Relaxed structures from a DFT study of the ligand transfer F* + CCl4 → Cl* + CFCl3, which hands Cl to a top Zn atom (originally bonded to 5 F) on ZnF2(110)

They can include metastable forms and reference structures, such as a clean host or a free molecule. Learned potentials proposed many of the starting structures, and made any amorphous part.

A slab (CCl4F96Zn48), relaxed in r2SCAN+rVV10 with the first 40 atoms held:
149
Lattice="13.2354 0 0 6.6177 12.4841 0 0 0 27.5" pbc="T T F"
F 0.038 0 6
F 6.654 0 6
F 6.655 3.121 6
F 13.273 3.121 6
F 6.655 6.242 6
F 13.272 6.242 6
F 6.656 9.364 6
F 13.272 9.363 6
F 4.474 1.561 6.997
F 11.092 1.561 6.997
F 4.474 4.682 6.997
F 11.091 4.682 6.997
F 4.474 7.803 6.997
F 11.091 7.803 6.997
F 11.091 10.924 6.997
F 17.709 10.924 6.997
Zn 6.56 1.561 7.133
Zn 13.178 1.561 7.133
Zn 6.56 4.682 7.133
Zn 13.178 4.682 7.133
Zn 6.56 7.803 7.133
Zn 13.178 7.803 7.133
Zn 6.56 10.924 7.133
Zn 13.178 10.924 7.133
F 2.024 1.561 7.246
F 8.642 1.561 7.245
F 8.642 4.682 7.246
F 15.259 4.682 7.246
F 8.642 7.803 7.246
F 15.259 7.803 7.245
F 8.642 10.924 7.246
F 15.259 10.924 7.246
Zn 3.267 0 7.311
Zn 9.885 0 7.311
Zn 3.267 3.121 7.311
Zn 9.884 3.121 7.311
Zn 9.884 6.242 7.311
Zn 16.502 6.242 7.311
Zn 9.884 9.363 7.311
Zn 16.502 9.363 7.311
F 6.458 0.001 8.56
F 13.076 0.001 8.56
F 6.463 3.123 8.56
F 13.08 3.122 8.558
F 6.461 6.243 8.559
F 13.078 6.243 8.558
F 6.463 9.363 8.56
F 13.08 9.364 8.559
F 3.411 0.001 9.263
F 10.028 0 9.262
F 3.407 3.119 9.264
F 10.024 3.139 9.267
F 3.41 6.243 9.264
F 10.018 6.242 9.278
F 10.024 9.346 9.267
F 16.642 9.366 9.264
F 1.325 1.556 10.434
F 7.937 1.557 10.434
F 14.562 4.682 10.433
F 14.562 7.804 10.434
F 7.937 10.929 10.434
F 14.56 10.929 10.435
Zn 9.928 1.564 10.541
F 7.941 4.683 10.454
F 7.941 7.803 10.454
Zn 9.927 10.921 10.541
Zn 6.616 0.001 10.562
Zn 13.234 0.001 10.562
Zn 3.31 1.56 10.559
Zn 6.623 3.12 10.558
Zn 13.239 3.12 10.555
Zn 3.312 4.681 10.556
Zn 9.93 4.697 10.597
Zn 6.618 6.243 10.553
Zn 13.238 6.243 10.554
Zn 9.93 7.789 10.597
Zn 16.547 7.804 10.556
Zn 6.623 9.365 10.558
Zn 13.239 9.366 10.555
Zn 16.545 10.925 10.559
F 5.296 1.562 10.681
F 11.916 1.561 10.679
F 5.297 4.677 10.676
F 11.922 4.681 10.687
F 5.297 7.809 10.676
F 11.921 7.805 10.687
F 11.916 10.924 10.679
F 18.532 10.924 10.682
F 9.818 3.101 11.841
F 9.818 9.384 11.841
F 9.834 0.002 11.851
F 3.21 3.121 11.854
F 9.851 6.243 11.91
F 16.459 6.243 11.853
F 16.445 9.364 11.854
F 9.835 12.483 11.851
F 6.748 6.242 12.548
F 0.152 -0.001 12.567
F 6.77 0.002 12.567
F 6.762 3.109 12.564
F 13.422 3.105 12.552
F 13.429 6.242 12.551
F 6.762 9.377 12.565
F 13.422 9.379 12.553
Zn 3.361 0.004 13.801
Zn 3.335 3.123 13.805
Zn 9.966 3.112 13.79
F 11.238 4.634 13.783
Zn 3.376 6.242 13.802
F 11.238 7.851 13.783
Zn 9.966 9.373 13.79
Zn 16.574 9.363 13.805
Zn 16.595 12.481 13.801
F 4.596 1.57 13.895
F 11.218 1.554 13.881
F 4.594 4.667 13.878
Zn 10.016 6.243 13.917
F 4.596 7.819 13.877
F 11.218 10.93 13.883
F 17.832 10.915 13.895
Zn 6.678 1.562 13.996
Zn 13.295 1.557 13.992
Zn 6.684 4.677 13.962
Zn 13.298 4.673 13.953
Zn 6.684 7.808 13.963
Zn 13.299 7.812 13.953
Zn 6.679 10.923 13.997
Zn 13.295 10.927 13.993
F 2.145 1.557 14.127
F 8.765 1.553 14.13
F 8.758 4.669 14.059
F 15.379 4.696 14.132
F 8.758 7.817 14.06
F 15.381 7.789 14.132
F 8.765 10.933 14.128
F 15.38 10.928 14.127
F 6.588 0.003 15.134
F 6.615 3.13 15.137
F 13.215 3.128 15.117
F 6.533 6.243 15.089
F 13.131 6.242 15.093
F 6.615 9.355 15.138
F 13.216 9.356 15.118
F 19.824 12.482 15.135
Cl 10.683 6.241 16.433
Cl 8.285 4.79 17.238
Cl 8.284 7.689 17.243
C 9.226 6.239 17.54
Cl 9.859 6.237 19.187

A slab (CCl4F96Zn48), relaxed in r2SCAN+rVV10 with the first 40 atoms held:
149
Lattice="13.2354 0 0 6.6177 12.4841 0 0 0 27.5" pbc="T T F"
F 0.038 0 6
F 6.654 0 6
F 6.655 3.121 6
F 13.273 3.121 6
F 6.655 6.242 6
F 13.272 6.242 6
F 6.656 9.364 6
F 13.272 9.363 6
F 4.474 1.561 6.997
F 11.092 1.561 6.997
F 4.474 4.682 6.997
F 11.091 4.682 6.997
F 4.474 7.803 6.997
F 11.091 7.803 6.997
F 11.091 10.924 6.997
F 17.709 10.924 6.997
Zn 6.56 1.561 7.133
Zn 13.178 1.561 7.133
Zn 6.56 4.682 7.133
Zn 13.178 4.682 7.133
Zn 6.56 7.803 7.133
Zn 13.178 7.803 7.133
Zn 6.56 10.924 7.133
Zn 13.178 10.924 7.133
F 2.024 1.561 7.246
F 8.642 1.561 7.245
F 8.642 4.682 7.246
F 15.259 4.682 7.246
F 8.642 7.803 7.246
F 15.259 7.803 7.245
F 8.642 10.924 7.246
F 15.259 10.924 7.246
Zn 3.267 0 7.311
Zn 9.885 0 7.311
Zn 3.267 3.121 7.311
Zn 9.884 3.121 7.311
Zn 9.884 6.242 7.311
Zn 16.502 6.242 7.311
Zn 9.884 9.363 7.311
Zn 16.502 9.363 7.311
F 6.467 0.002 8.559
F 13.085 0 8.559
F 6.468 3.122 8.559
F 13.085 3.121 8.559
F 6.468 6.244 8.56
F 13.083 6.243 8.559
F 6.468 9.362 8.56
F 13.083 9.363 8.559
F 10.012 0.003 9.263
F 3.395 3.119 9.263
F 10.014 3.131 9.264
F 3.394 6.241 9.264
F 10.003 6.258 9.276
F 10.003 9.348 9.276
F 16.63 9.365 9.264
F 10.015 12.475 9.264
F 1.32 1.561 10.449
F 7.938 1.561 10.45
Zn 3.308 1.558 10.55
F 7.936 4.684 10.462
F 14.555 4.683 10.454
F 7.934 7.803 10.493
F 14.553 7.803 10.454
F 7.936 10.922 10.462
F 14.555 10.923 10.454
Zn 6.616 0.002 10.56
Zn 13.234 0.001 10.561
Zn 9.926 1.564 10.551
Zn 6.617 3.121 10.561
Zn 13.234 3.12 10.56
Zn 3.304 4.68 10.557
Zn 9.926 4.694 10.565
Zn 6.607 6.24 10.556
Zn 13.225 6.242 10.557
Zn 9.919 7.803 10.618
Zn 16.538 7.803 10.555
Zn 6.607 9.366 10.556
Zn 13.226 9.364 10.558
Zn 9.926 10.912 10.566
Zn 16.539 10.926 10.556
F 5.295 1.561 10.668
F 11.912 1.561 10.668
F 5.288 4.672 10.657
F 11.916 4.676 10.665
F 5.287 7.803 10.657
F 11.911 7.803 10.675
F 11.916 10.93 10.665
F 18.523 10.934 10.657
F 3.223 0.006 11.846
F 9.84 3.116 11.846
F 9.84 0.003 11.853
F 3.222 3.119 11.852
F 9.883 6.219 11.889
F 16.461 6.242 11.854
F 9.883 9.386 11.89
F 16.461 9.364 11.854
F 0.126 0.01 12.565
F 6.756 0.005 12.565
F 6.745 3.112 12.565
F 13.374 3.117 12.565
F 6.684 6.216 12.553
F 13.366 6.241 12.559
F 6.685 9.39 12.553
F 13.367 9.365 12.56
Zn 3.359 0.01 13.793
Zn 3.344 3.123 13.804
Zn 9.974 3.112 13.793
Zn 3.343 6.241 13.804
F 8.699 7.803 13.844
Zn 16.576 9.364 13.804
Zn 16.583 12.483 13.804
F 4.594 1.57 13.899
F 11.212 1.553 13.898
F 4.583 4.683 13.92
F 11.211 4.665 13.911
Zn 9.96 6.242 13.876
F 4.583 7.804 13.919
F 11.212 7.802 13.938
Zn 9.96 9.363 13.878
F 11.212 10.94 13.908
F 17.818 10.921 13.922
Zn 6.675 1.565 13.998
Zn 13.292 1.557 13.997
Zn 6.662 4.678 13.981
Zn 13.284 4.674 13.983
Zn 6.658 7.803 13.955
Zn 13.283 7.803 13.968
Zn 6.663 10.927 13.982
Zn 13.284 10.932 13.983
F 2.139 1.564 14.115
F 8.758 1.557 14.117
F 8.742 4.645 14.094
F 15.368 4.68 14.1
F 15.37 7.802 14.102
F 15.368 10.927 14.1
F 8.742 10.963 14.093
F 6.598 0.003 15.135
F 6.593 3.127 15.137
F 13.215 3.118 15.135
F 6.621 6.248 15.119
F 13.253 6.239 15.12
F 6.625 9.357 15.12
F 13.252 9.366 15.121
F 19.826 12.479 15.137
Cl 9.525 6.339 16.498
Cl 9.542 9.277 16.495
C 10.157 7.804 17.346
Cl 11.885 7.794 17.371
Cl 9.473 7.811 18.965

A slab (CCl4F96Zn48), relaxed in r2SCAN+rVV10 with the first 40 atoms held:
149
Lattice="13.2354 0 0 6.6177 12.4841 0 0 0 27.5" pbc="T T F"
F 0.038 0 6
F 6.654 0 6
F 6.655 3.121 6
F 13.273 3.121 6
F 6.655 6.242 6
F 13.272 6.242 6
F 6.656 9.364 6
F 13.272 9.363 6
F 4.474 1.561 6.997
F 11.092 1.561 6.997
F 4.474 4.682 6.997
F 11.091 4.682 6.997
F 4.474 7.803 6.997
F 11.091 7.803 6.997
F 11.091 10.924 6.997
F 17.709 10.924 6.997
Zn 6.56 1.561 7.133
Zn 13.178 1.561 7.133
Zn 6.56 4.682 7.133
Zn 13.178 4.682 7.133
Zn 6.56 7.803 7.133
Zn 13.178 7.803 7.133
Zn 6.56 10.924 7.133
Zn 13.178 10.924 7.133
F 2.024 1.561 7.246
F 8.642 1.561 7.245
F 8.642 4.682 7.246
F 15.259 4.682 7.246
F 8.642 7.803 7.246
F 15.259 7.803 7.245
F 8.642 10.924 7.246
F 15.259 10.924 7.246
Zn 3.267 0 7.311
Zn 9.885 0 7.311
Zn 3.267 3.121 7.311
Zn 9.884 3.121 7.311
Zn 9.884 6.242 7.311
Zn 16.502 6.242 7.311
Zn 9.884 9.363 7.311
Zn 16.502 9.363 7.311
F 6.458 0.001 8.56
F 13.076 0.001 8.56
F 6.463 3.123 8.56
F 13.08 3.122 8.558
F 6.461 6.243 8.559
F 13.078 6.243 8.558
F 6.463 9.363 8.56
F 13.08 9.364 8.559
F 3.411 0.001 9.263
F 10.028 0 9.262
F 3.407 3.119 9.264
F 10.024 3.139 9.267
F 3.41 6.243 9.264
F 10.018 6.242 9.278
F 10.024 9.346 9.267
F 16.642 9.366 9.264
F 1.325 1.556 10.434
F 7.937 1.557 10.434
F 14.562 4.682 10.433
F 14.562 7.804 10.434
F 7.937 10.929 10.434
F 14.56 10.929 10.435
Zn 9.928 1.564 10.541
F 7.941 4.683 10.454
F 7.941 7.803 10.454
Zn 9.927 10.921 10.541
Zn 6.616 0 10.562
Zn 13.234 0.001 10.562
Zn 3.31 1.56 10.559
Zn 6.623 3.12 10.558
Zn 13.239 3.12 10.555
Zn 3.312 4.681 10.556
Zn 9.93 4.697 10.597
Zn 6.617 6.243 10.553
Zn 13.238 6.243 10.554
Zn 9.93 7.788 10.597
Zn 16.547 7.804 10.556
Zn 6.623 9.365 10.558
Zn 13.239 9.366 10.555
Zn 16.545 10.925 10.559
F 5.296 1.562 10.681
F 11.916 1.561 10.679
F 5.297 4.677 10.676
F 11.922 4.681 10.687
F 5.297 7.809 10.676
F 11.921 7.805 10.687
F 11.916 10.924 10.679
F 18.532 10.924 10.682
F 9.817 3.101 11.841
F 9.817 9.384 11.841
F 9.834 0.002 11.851
F 3.21 3.121 11.854
F 9.851 6.243 11.91
F 16.459 6.243 11.853
F 16.445 9.364 11.854
F 9.835 12.483 11.851
F 6.748 6.243 12.547
F 0.152 -0.001 12.567
F 6.77 0.002 12.567
F 6.762 3.109 12.564
F 13.422 3.105 12.552
F 13.429 6.242 12.551
F 6.762 9.377 12.565
F 13.422 9.379 12.553
Zn 3.361 0.004 13.801
Zn 3.335 3.123 13.805
Zn 9.966 3.112 13.79
F 11.238 4.634 13.782
Zn 3.376 6.242 13.802
F 11.238 7.851 13.783
Zn 9.966 9.373 13.79
Zn 16.573 9.362 13.805
Zn 16.595 12.481 13.801
F 4.596 1.57 13.895
F 11.218 1.554 13.881
F 4.594 4.666 13.878
Zn 10.016 6.243 13.917
F 4.596 7.819 13.877
F 11.218 10.93 13.883
F 17.832 10.915 13.895
Zn 6.678 1.562 13.996
Zn 13.295 1.557 13.992
Zn 6.684 4.677 13.962
Zn 13.298 4.673 13.953
Zn 6.684 7.808 13.963
Zn 13.298 7.812 13.953
Zn 6.678 10.923 13.997
Zn 13.295 10.927 13.993
F 2.145 1.557 14.126
F 8.765 1.552 14.13
F 8.758 4.669 14.059
F 15.379 4.696 14.131
F 8.758 7.817 14.061
F 15.38 7.789 14.132
F 8.764 10.933 14.128
F 15.38 10.928 14.127
F 6.588 0.003 15.134
F 6.615 3.129 15.137
F 13.215 3.128 15.117
F 6.533 6.242 15.089
F 13.13 6.242 15.093
F 6.615 9.355 15.138
F 13.217 9.356 15.118
F 19.823 12.482 15.134
Cl 10.683 6.24 16.432
Cl 8.285 4.787 17.237
Cl 8.284 7.686 17.244
C 9.226 6.236 17.54
Cl 9.86 6.233 19.187

A slab (CCl4F96Zn48), relaxed in r2SCAN+rVV10 with the first 40 atoms held:
149
Lattice="13.2354 0 0 6.6177 12.4841 0 0 0 27.5" pbc="T T F"
F 0.038 0 6
F 6.654 0 6
F 6.655 3.121 6
F 13.273 3.121 6
F 6.655 6.242 6
F 13.272 6.242 6
F 6.656 9.364 6
F 13.272 9.363 6
F 4.474 1.561 6.997
F 11.092 1.561 6.997
F 4.474 4.682 6.997
F 11.091 4.682 6.997
F 4.474 7.803 6.997
F 11.091 7.803 6.997
F 11.091 10.924 6.997
F 17.709 10.924 6.997
Zn 6.56 1.561 7.133
Zn 13.178 1.561 7.133
Zn 6.56 4.682 7.133
Zn 13.178 4.682 7.133
Zn 6.56 7.803 7.133
Zn 13.178 7.803 7.133
Zn 6.56 10.924 7.133
Zn 13.178 10.924 7.133
F 2.024 1.561 7.246
F 8.642 1.561 7.245
F 8.642 4.682 7.246
F 15.259 4.682 7.246
F 8.642 7.803 7.246
F 15.259 7.803 7.245
F 8.642 10.924 7.246
F 15.259 10.924 7.246
Zn 3.267 0 7.311
Zn 9.885 0 7.311
Zn 3.267 3.121 7.311
Zn 9.884 3.121 7.311
Zn 9.884 6.242 7.311
Zn 16.502 6.242 7.311
Zn 9.884 9.363 7.311
Zn 16.502 9.363 7.311
F 6.467 0.001 8.559
F 13.085 0 8.559
F 6.467 3.123 8.559
F 13.085 3.122 8.558
F 6.467 6.245 8.56
F 13.084 6.243 8.558
F 6.467 9.361 8.56
F 13.083 9.364 8.558
F 10.013 0.001 9.263
F 3.394 3.119 9.263
F 10.014 3.131 9.264
F 3.398 6.242 9.263
F 10.001 6.258 9.275
F 10 9.349 9.276
F 16.63 9.365 9.263
F 10.015 12.476 9.265
F 1.32 1.56 10.449
F 7.937 1.561 10.449
Zn 9.926 1.564 10.549
F 7.936 4.685 10.461
F 14.555 4.685 10.452
F 7.933 7.803 10.495
F 14.553 7.803 10.452
F 7.936 10.923 10.462
F 14.554 10.924 10.454
Zn 6.614 0.003 10.561
Zn 13.233 0.001 10.56
Zn 3.309 1.558 10.55
Zn 6.617 3.122 10.561
Zn 13.234 3.121 10.558
Zn 3.304 4.679 10.555
Zn 9.925 4.693 10.565
Zn 6.606 6.24 10.556
Zn 13.224 6.242 10.557
Zn 9.918 7.803 10.616
Zn 16.538 7.804 10.555
Zn 6.608 9.367 10.555
Zn 13.226 9.365 10.557
Zn 9.926 10.913 10.565
Zn 16.538 10.924 10.556
F 5.294 1.563 10.667
F 11.912 1.563 10.666
F 5.287 4.673 10.657
F 11.915 4.676 10.663
F 5.287 7.805 10.659
F 11.91 7.804 10.673
F 11.916 10.93 10.664
F 18.523 10.933 10.657
F 3.226 0.006 11.847
F 9.841 3.115 11.845
F 9.842 0.002 11.85
F 3.222 3.12 11.852
F 9.884 6.218 11.887
F 16.46 6.242 11.853
F 9.881 9.387 11.888
F 16.458 9.364 11.853
F 0.123 0.009 12.564
F 6.753 0.006 12.565
F 6.743 3.112 12.565
F 13.374 3.119 12.564
F 6.683 6.215 12.552
F 13.368 6.241 12.559
F 6.687 9.392 12.552
F 13.368 9.365 12.559
Zn 3.361 0.011 13.794
Zn 9.964 -0.001 13.801
Zn 3.338 3.123 13.803
Zn 9.972 3.111 13.792
Zn 3.346 6.242 13.802
F 8.698 7.801 13.836
Zn 16.574 9.364 13.803
F 4.593 1.574 13.903
F 11.211 1.552 13.894
F 4.582 4.682 13.923
F 11.212 4.664 13.906
Zn 9.963 6.243 13.873
F 4.584 7.805 13.915
F 11.213 7.807 13.935
Zn 9.958 9.365 13.875
F 11.212 10.94 13.912
F 17.818 10.92 13.923
Zn 6.674 1.565 13.999
Zn 13.29 1.558 13.995
Zn 6.663 4.679 13.981
Zn 13.283 4.675 13.983
Zn 6.659 7.804 13.955
Zn 13.285 7.803 13.969
Zn 6.662 10.928 13.979
Zn 13.285 10.933 13.982
F 2.137 1.563 14.114
F 8.757 1.557 14.117
F 8.743 4.646 14.09
F 15.368 4.682 14.104
F 15.373 7.8 14.105
F 15.368 10.929 14.098
F 8.742 10.964 14.093
F 6.596 0.002 15.134
F 6.597 3.127 15.137
F 13.205 3.119 15.132
F 13.248 6.242 15.121
F 6.619 6.25 15.119
F 6.624 9.36 15.118
F 13.262 9.367 15.12
F 19.822 12.48 15.134
Cl 9.552 6.321 16.488
Cl 9.506 9.259 16.49
C 10.152 7.8 17.339
Cl 11.879 7.824 17.362
Cl 9.466 7.785 18.955

A slab (CCl4F96Zn48), relaxed in r2SCAN+rVV10 with the first 40 atoms held:
149
Lattice="13.2354 0 0 6.6177 12.4841 0 0 0 27.5" pbc="T T F"
F 0.038 0 6
F 6.654 0 6
F 6.655 3.121 6
F 13.273 3.121 6
F 6.655 6.242 6
F 13.272 6.242 6
F 6.656 9.364 6
F 13.272 9.363 6
F 4.474 1.561 6.997
F 11.092 1.561 6.997
F 4.474 4.682 6.997
F 11.091 4.682 6.997
F 4.474 7.803 6.997
F 11.091 7.803 6.997
F 11.091 10.924 6.997
F 17.709 10.924 6.997
Zn 6.56 1.561 7.133
Zn 13.178 1.561 7.133
Zn 6.56 4.682 7.133
Zn 13.178 4.682 7.133
Zn 6.56 7.803 7.133
Zn 13.178 7.803 7.133
Zn 6.56 10.924 7.133
Zn 13.178 10.924 7.133
F 2.024 1.561 7.246
F 8.642 1.561 7.245
F 8.642 4.682 7.246
F 15.259 4.682 7.246
F 8.642 7.803 7.246
F 15.259 7.803 7.245
F 8.642 10.924 7.246
F 15.259 10.924 7.246
Zn 3.267 0 7.311
Zn 9.885 0 7.311
Zn 3.267 3.121 7.311
Zn 9.884 3.121 7.311
Zn 9.884 6.242 7.311
Zn 16.502 6.242 7.311
Zn 9.884 9.363 7.311
Zn 16.502 9.363 7.311
F 13.078 0.003 8.555
F 6.456 3.121 8.557
F 13.08 3.127 8.562
F 6.46 6.244 8.558
F 13.086 6.243 8.568
F 6.459 9.364 8.557
F 13.081 9.361 8.561
F 13.077 12.482 8.555
F 10.026 -0.001 9.262
F 3.402 3.126 9.262
F 10.035 3.123 9.26
F 3.405 6.242 9.263
F 10.026 6.26 9.266
F 10.022 9.362 9.276
F 16.638 9.361 9.263
F 10.027 12.47 9.265
F 1.319 1.566 10.431
F 7.94 1.565 10.423
F 7.936 4.679 10.426
F 7.938 7.803 10.447
F 7.939 10.925 10.443
F 14.56 10.924 10.434
Zn 6.619 0.003 10.55
Zn 3.311 1.56 10.539
Zn 9.927 4.686 10.542
F 14.557 4.689 10.459
F 14.558 7.793 10.458
Zn 0.003 0.002 10.55
Zn 9.927 1.56 10.552
Zn 6.619 3.123 10.561
Zn 13.235 3.125 10.563
Zn 3.311 4.683 10.558
Zn 6.621 6.241 10.557
Zn 13.235 6.241 10.584
Zn 9.927 7.817 10.597
Zn 16.548 7.802 10.557
Zn 6.62 9.364 10.551
Zn 13.237 9.363 10.557
Zn 9.929 10.913 10.591
Zn 16.547 10.923 10.555
F 5.3 1.563 10.675
F 11.915 1.563 10.68
F 5.297 4.683 10.678
F 11.917 4.688 10.692
F 5.298 7.799 10.674
F 11.922 7.798 10.699
F 11.922 10.924 10.688
F 18.533 10.928 10.671
F 3.199 0.023 11.836
F 9.828 0 11.846
F 3.224 3.12 11.845
F 9.813 3.118 11.838
F 9.804 6.223 11.838
F 16.465 9.365 11.848
F 16.457 6.243 11.853
F 9.83 9.369 11.899
F 6.807 0.029 12.546
F 6.755 9.358 12.547
F 0.148 0.002 12.555
F 6.776 3.131 12.567
F 13.398 3.119 12.565
F 6.763 6.229 12.565
F 13.406 6.229 12.623
F 13.432 9.364 12.554
F 11.241 7.784 13.72
Zn 3.357 0.012 13.786
Zn 3.356 3.123 13.795
Zn 9.965 3.112 13.788
F 11.223 4.651 13.796
Zn 3.347 6.245 13.803
Zn 9.993 6.236 13.788
Zn 16.616 9.367 13.797
F 11.238 10.976 13.759
Zn 16.58 12.483 13.798
F 11.212 1.548 13.866
F 4.604 1.577 13.876
F 4.598 4.691 13.905
F 4.6 7.789 13.885
Zn 10.01 9.371 13.904
F 17.837 10.934 13.872
Zn 13.302 10.963 13.936
Zn 13.296 1.53 13.976
Zn 6.678 1.579 13.993
Zn 13.288 4.646 14.018
Zn 6.687 4.689 14.001
Zn 6.693 7.793 13.965
Zn 13.294 7.828 13.984
Zn 6.689 10.915 13.962
F 2.15 1.561 14.118
F 8.763 1.562 14.125
F 8.78 4.684 14.138
F 15.378 4.673 14.089
F 8.772 7.782 14.073
F 15.382 7.824 14.095
F 8.76 10.942 14.062
F 15.384 10.919 14.117
F 6.587 0.012 15.114
F 6.608 3.133 15.139
F 13.202 3.062 15.132
F 6.614 6.252 15.143
F 6.551 9.356 15.094
F 13.133 9.423 15.094
F 6.605 12.458 15.132
Cl 13.132 6.254 15.668
Cl 10.669 9.394 16.42
Cl 8.284 7.922 17.272
Cl 8.261 10.834 17.256
C 9.207 9.386 17.519
F 9.706 9.397 18.756
